Calculated properties

m-HfO2, complex formed by an interstitial F atom and a Ba atom occupying a Hf lattice site, charge -3, on the O site with 3 Hf at 2.04 to 2.14 Å, atom: Ba with 7 O at 2.39 to 2.65 Å and 1 F at 2.54 Å, part of the defect by r2SCAN meta-GGA => net Bader charge on Ba in the ground state 1.57 e
α-Al2O3, Ge atom occupying an Al lattice site, net magnetization 1 μB (q = -2), 0 μB (q = -3) by HISS (remark: one charge is never the lowest (negative U); such values missed their lab check) => vertical optical transition energy for electron ionization at q = -3 2.74 eV, vertical transition energy for radiative hole capture, initial charge state -3 6.70 eV
Si(110), with one H on each top Si atom, etch step (*Si)SiH3 + *Si-H → *Si-*Si + SiH4(g) (SiH4 leaving, with a neighbour's H; once the site has reacted with 2 H2), 1.25 nm² cell by HSE06-D3(BJ)//r2SCAN+rVV10 (remark: its k-points omit Γ, so the gap may be too wide) => theoretical pre-reaction bandgap of the thin slab with surface states 2.54 eV, slab HOMO energy vs. vacuum before the reaction step -5.56 eV, E_LUMO (slab, before reaction, vs. vacuum) -3.02 eV
amorphous oxide of In and Ga in the atomic ratio 1:5, Ga atom (bonded to 4 O; to 5 O without the defect; 3.08 Å from the defect) at an O vacancy (charge +2; the missing O was bonded to 1 In and 2 Ga; nearest metals In at 2.3 Å, Ga at 2.5 Å, Ga at 2.9 Å, Ga at 3.1 Å and Ga at 3.3 Å) by r2SCAN meta-GGA (remark: such values missed their lab check; a learned potential made the glass; includes a lasting rearrangement of the glass) => ⁷¹Ga QCC (C_Q) -23.3 MHz, asymmetry parameter of the nuclear quadrupole interaction 0.55
SiO2(101) (α-cristobalite, single SiOH: 4.9 nm⁻²), Ga atom (bonded to 3 C, and to O of the surface) of intact adsorbed Ga(tBu)3, coverage 0.61 × 10¹⁴ cm⁻² by PBEsol ΔSCF on r2SCAN+rVV10 geometries (remark: its lab check passed, but had no case like this; its calibration, in a metal, may not carry over) => binding energy Eb of the gallium 2p3/2 level with respect to the vacuum level of the surface without adsorbates (calibrated to one measured line) 1121.29 eV
amorphous InGaZnO4 with 6.9 OH/nm², band of the bend of OH bonded to Ga and In (the higher in wavenumber of 2 such; one mode per cell) at the reacting site before the step O-H* + O-SiH2(NHtBu)* → (O)2SiH2* + tBuNH2 (earlier: SiH2(NHtBu)2 binds at O-H and loses NHtBu as tBuNH2), A_cell = 1.2 nm² by rev-vdW-DF2 (remark: not checked against measurements; one small patch, and a learned potential made the glass) => infrared intensity I⊥ (per cell, field perpendicular to the surface plane) 7.4 km/mol
amorphous InGaZnO_x (In/Ga/Zn molar ratio 3/2/1), O atom (bonded to 2 In and 2 Zn; 3.43 Å from the defect) at an O vacancy (charge +2; the missing O was bonded to 1 In, 2 Ga and 1 Zn; nearest metals Zn at 2.4 Å, Ga at 2.5 Å, In at 2.8 Å, Ga at 2.9 Å and Ga at 3.5 Å) by r2SCAN meta-GGA (remark: not checked against measurements; a learned potential made the glass; without the cell's charged background, about 0.2 eV higher per unit of positive charge; with the core hole its sign may differ) => initial-state chemical shift of the O 1s binding energy from its mean in the defect-free film -0.41 eV, initial-state O 1s core-level binding energy shift relative to the same atom in the defect-free structure 0.02 eV
amorphous oxide of In and Zn in the atomic ratio 1:1, Zn atom (bonded to 4 O; 2.35 Å from the defect) at interstitial H (charge +1; as a hydroxyl; nearest metals Zn at 2.3 Å, Zn at 2.3 Å, Zn at 2.6 Å, Zn at 2.9 Å and In at 3.0 Å) by r2SCAN meta-GGA (remark: such values missed their lab check; a learned potential made the glass) => ⁶⁷Zn quadrupole coupling C_Q (eQV_zz/h) 18.6 MHz, asymmetry parameter of the nuclear quadrupole interaction 0.11
amorphous InGaZnO_x (In/Ga/Zn molar ratio 1/2/1), O atom (bonded to 2 In and 1 Ga; 3.82 Å from the defect) at interstitial H (charge -1; as a hydroxyl; nearest metals In at 2.7 Å, In at 2.9 Å, Ga at 3.1 Å, Ga at 3.2 Å and In at 3.2 Å) by LAK on r2SCAN geometries (remark: such values missed their lab check; a learned potential made the glass; metals trap two of the electrons, and in HSE06 such forms are almost never as stable as charge +1; includes a lasting rearrangement of the glass) => ¹⁷O quadrupole coupling C_Q (eQV_zz/h) 3.37 MHz
GaN(0001), with three Cl for every four top Ga atoms, one impact of a neutral 25 eV Ar atom, incident along the normal, on a line that passes 1.42 Å from Cl 1.8 Å above the top and 0.16 Å from Ga 0.1 Å below the top, slab at 0 K, depths below the host's highest atom, negative above it by r2SCAN molecular dynamics (remark: one trajectory, not a mean) => projectile kinetic energy at 42.8 fs 8.81 eV, projectile kinetic energy at 49.3 fs 4.78 eV, projectile kinetic energy at 81.9 fs 1.90 eV, projectile kinetic energy at 118.4 fs 3.12 eV, projectile kinetic energy at 152.1 fs 3.40 eV, projectile kinetic energy at 185.8 fs 3.53 eV
clean (111) surface of silver, Mo atom (in ClMoO2; bonded to 2 O and Cl, and to Ag of the surface) of the adsorbed product of the step MoO2Cl2 → MoO2Cl* + Cl*, coverage 0.87 × 10¹⁴ cm⁻² by RPBE ΔSCF on r2SCAN+rVV10 geometries (remark: its lab check passed, but had no case like this; its calibration, in a metal, may not carry over; the product may have lower forms; less sure for a transition metal in a compound) => binding energy of the Mo 3d5/2 photoemission line (zero at the Fermi level, calibrated using one measured line) 229.52 eV
clean (110) surface of molybdenum, surface Mo atom (bonded to 10 Mo, and to Si of the adsorbate; level with the adsorbate-free surface's top heavy atom; one of 4 alike) beside reacted SiBr4 (split into BrSi (on Mo) and 3 × Br (on Mo)), coverage 0.89 × 10¹⁴ cm⁻² by RPBE ΔSCF on r2SCAN+rVV10 geometries (remark: its lab check passed, but had no case like this; other products may be lower) => binding energy of the Mo 3d5/2 photoemission line (zero at the Fermi level, calibrated using one measured line) 227.57 eV, ΔEB(Mo 3d5/2) relative to the substrate line -0.33 eV
amorphous oxide of Ga and Zn in the atomic ratio 1:1, O atom (neighbours Ga at 1.85 Å (which has 4 O), Ga at 1.86 Å (3 O), Zn at 1.91 Å (4 O); 2.82 Å from the defect) at an O vacancy holding one H (charge 0; as H on metal; the missing O was bonded to 1 Ga and 2 Zn; nearest metals Ga at 1.7 Å, Zn at 2.0 Å, Zn at 2.1 Å, Ga at 2.9 Å and Zn at 3.3 Å) by LAK on r2SCAN geometries (remark: not checked against measurements; a learned potential made the glass; it may ionize in a larger cell; this form is never the stable one in HSE06) => oxygen-17 isotropic hyperfine coupling (HFC) -90.0 MHz, principal value of A(¹⁷O) with the smallest magnitude -84.0 MHz, intermediate-magnitude ¹⁷O A-tensor principal component -84.0 MHz, largest-magnitude principal value of the ¹⁷O hyperfine tensor -102 MHz
perovskite-type SrZrO3 co-doped on the Zr sublattice with 1 Ga and 1 Ta per 8 formula units, most stable ordering identified (P-1), optimized at zero stress by r2SCAN+rVV10 (remark: not checked against measurements) => mean bond distance around Sr 2.697 Å, length of the shortest bond to any strontium atom 2.485 Å, effective coordination number of Sr 8.5, maximum deviation of strontium from its ideal crystallographic position 0.20 Å, mean bond distance around Zr 2.088 Å, length of the shortest bond to any zirconium atom 2.067 Å
Ga_i point defect near the interface of a-Al2O3 on a-InGaZn4O7, on the amorphous InGaZn4O7 side of interface 1 at 1.0 Å, 5 O neighbours in the +3 state and 3 O + 1 Zn in the +1 state by r2SCAN meta-GGA (remark: one site in one model; shallow levels aren't counted; includes a wider rearrangement of the stack; the defect moves or rebonds away from this site) => stable defect charge from VBM to CBM of amorphous InGaZn4O7 3 e
gaseous Mo(MeCp)(CO)2, name: dicarbonyl(methylcyclopentadienyl)molybdenum by binary-encounter-Bethe (BEB) theory on G0W0 levels//ωB97X-D3(BJ) (remark: not checked against measurements) => maximum total electron ionization cross section σ_max 27.8 Å², electron energy at the peak of the ionisation cross section 74 eV
the reaction AlHCl* → AlH* + Cl* on Al-terminated NiAl(100) by harmonic transition-state theory on RPBE//rev-vdW-DF2 (remark: an earlier saddle may be higher) => decadic logarithm of the forward rate coefficient in s⁻¹ at 200 °C 6.5, decadic logarithm of the forward rate coefficient in s⁻¹ at 300 °C 7.5, decadic logarithm of the forward rate coefficient in s⁻¹ at 400 °C 8.1, log10 of the reverse reaction rate per site in s⁻¹ at unit coverages and 300 °C 5.5
Ir_i in amorphous ZrSiO4, charge q = +1, average of all cells by r2SCAN meta-GGA (remark: a learned potential made the glass) => q_Bader(Ir) at the starting point of migration 0.52 e, total magnetic moment in the initial state of migration 0.0 μB, dNN(Ir) in the initial state of migration 2.04 Å, strain energy of the amorphous host at the initial state of the hop 2.04 eV
monoclinic ZrO2, complex formed by an interstitial H atom and an Y atom occupying a Zr lattice site, charge +1, spin 1/2, about C1 symmetry, nucleus: Zr with 7 O at 2.06 to 2.31 Å, 2.13 Å from the atom with the most spin by HSE06 hybrid DFT (remark: a lower, rearranged state exists; the isotropic part is numerically unsure by about 3 MHz; the isotropic part lacks core polarization) => ⁹¹Zr isotropic hyperfine coupling constant 7.83 MHz
hydroxylated wurtzite ZnO(0001) with a bridging OH density of 5.6 × 10¹⁴ cm⁻², F atom (in ClF2; bonded to Cl; accepting an H bond from O) of reacted ClF3 (split into ClF2 (on O and Zn) and F (on Zn)), coverage 0.92 × 10¹⁴ cm⁻² by PBEsol ΔSCF on r2SCAN+rVV10 geometries (remark: not checked against measurements; the slab has an unscreened polarization field; other products may be lower; less sure, as electrons probably drifted into a level that the hole pulls down) => ΔBE F 1s vs. gaseous ClF3 reference averaged over 3 F atoms bonded to Cl -5.15 eV
post-reactive complex in the gas-phase abstraction reaction of RhH(PF3)4 with NH2 to give Rh(PF3)4 and NH3, in the doublet electronic state by ωB97X-D3(BJ) => Rh–H distance (bond broken in the reaction) 3.19 Å, Rh-H MBO (bond broken on reaction) 0.00, N–H distance (bond formed in the reaction) 1.01 Å, N-H Mayer bond order (bond formed by the reaction) 0.98
the reaction Al(Me-amd)(C2H5)2* → Al(Me-amd)(C2H5)* + C2H5* on Al/Ru-terminated RuAl(110), Me-amd: N,N'-dimethylacetamidinate by harmonic transition-state theory on r2SCAN+rVV10//rev-vdW-DF2 (remark: the same calculation in rev-vdW-DF2 missed its lab check on barriers; the slab's lower magnetic state isn't used) => decadic logarithm of the forward rate coefficient in s⁻¹ at 200 °C 7.9, decadic logarithm of the forward rate coefficient in s⁻¹ at 300 °C 8.7, decadic logarithm of the forward rate coefficient in s⁻¹ at 400 °C 9.3, log10 of the reverse reaction rate per site in s⁻¹ at unit coverages and 300 °C 3.2, log10 of the reactive sticking probability at 300 °C 0.0
amorphous oxide of In and Ga in the atomic ratio 2:1, In atom (bonded to 5 O; 3.86 Å from the defect) at an O vacancy (charge 0; the missing O was bonded to 4 In; nearest metals In at 1.8 Å, In at 2.1 Å, In at 2.3 Å, In at 2.7 Å and Ga at 3.7 Å) by HSE06 on r2SCAN geometries (remark: such values missed their lab check, which had only other elements; a learned potential made the glass) => ¹¹⁵In NQCC (C_Q) 372 MHz
Pd segregated to the coincidence interface between Cu(111) and N-terminated wurtzite AlN(000-1), one solute atom per 0.72 nm², with AlN strained -2.2% and -2.2% to fit a 13:9 surface-cell match at 13.9° rotation by DFT (PBEsol) (remark: not checked against measurements; an idealized interface, with no sites tried inside the AlN; the cell's two interfaces act on each other across the thin layer) => solute binding energy at the most stable site relative to a substitutional site in bulk Cu, negative if bound -0.04 eV
otherwise hydrogen-terminated diamond(111), reaction SiH2(g) → SiH2* (addition to dangling bonds; one Si atom bonds to the bare site) at a bare C atom, neighbouring C site occupied by H, cell area 0.88 nm² by r2SCAN+rVV10 (remark: this method missed its lab check on barriers; no saddle was found) => forward barrier from the beginning of the reaction path 0.00 eV
clean Al(111) surface after addition of 3.6 F/nm², recoil ejection of F from the surface, fluorine at the very top of the slab, attached through 1 F–Al bond, recoiling perpendicularly outward, 0 K, 0.83 nm² cell by RPBE on r2SCAN geometries (remark: the same calculation in r2SCAN missed its lab check on differences between elements' cohesive energies) => energy to remove a neutral F atom to infinity without relaxation 6.25 eV
GaSb [F-43m], under a constant hydrostatic pressure of 8 GPa, in tension along [111], other stresses relaxed, stress and strain counted from the hydrostatic state by r2SCAN meta-GGA => effective elastic modulus of the slowest sound wave at tensile strain ε = 17.5% 6.0 GPa
beta-Si3N4 [P6_3/m, No. 176], complex formed by a N-site vacancy and a C atom occupying a Si lattice site, N site, CN = 3 (Si), d_avg = 1.74 Å, M = 1 μB (q = -2), 0 μB (q = -3), metastable at q = -3 by DD-r2SCAN (remark: the same atoms are lower as another defect; such values missed their lab check) => full width at half maximum of the emission band at 0 K for hole capture at charge -3 0.61 eV
clean (111) surface of iridium, Mo atom (in Cl4Mo; bonded to 4 Cl, and to 2 Ir of the surface) of the adsorbed product of the step MoCl5 → MoCl4* + Cl*, coverage 0.98 × 10¹⁴ cm⁻² by r2SCAN+rVV10 (remark: the product may have lower forms) => d_min(Mo–Cl) 2.28 Å, maximum bond distance r_max(Mo–Cl) 2.44 Å, shortest adsorbate–surface Mo–Ir distance 2.31 Å, longest Mo–Ir bond length to the surface 2.92 Å, z coordinate relative to the highest non-hydrogen atom of the slab without adsorbate 2.3 Å
interstitial H near the interface of SiO2 on GaN(1-100), 5.3 Å into the GaN from interface 1, bonded to 1 N at charge +1, bonded to 3 Ga at charge -1 by HISS (remark: one site in one model; shallow levels aren't counted; its depth differs with its charge) => stable charge state at the VBM of GaN 1 e, stable charge state at the CBM of GaN -1 e
Rh(100) slab with adsorbed atomic Cl by r2SCAN+rVV10//rev-vdW-DF2 (remark: the same calculation in rev-vdW-DF2 missed its lab check on binding energies) => ΔG of adsorption at 200 °C and a pressure of 10 Pa, harmonic adsorbate model -3.08 eV, ΔG of adsorption at 300 °C and a pressure of 10 Pa, harmonic adsorbate model -2.87 eV, ΔG of adsorption at 400 °C and a pressure of 10 Pa, harmonic adsorbate model -2.67 eV
zincblende SiC, complex formed by a C-site vacancy and an Al atom occupying a Si lattice site, ground-state structure at each charge state q by DD-r2SCAN (remark: not checked against measurements) => relaxation volume of the defect with charge +1, electron chemical potential at the VBM 1.7 Å^3, relaxation volume in charge state +1 with the Fermi level at the conduction band minimum 1.4 Å^3, biaxial strain coefficient of the formation energy ((001) plane, tensile strain positive) in charge state +1, Fermi energy at the valence-band maximum -33 meV/%, rate of change of the formation energy with uniaxial-stress tensile strain along [110], q = +1, Fermi energy at the valence band edge, lowest value over orientations -26 meV/%, maximum strain derivative of the defect formation energy over orientations, uniaxial tension along [110], charge state +1, Fermi level at the VBM -9 meV/%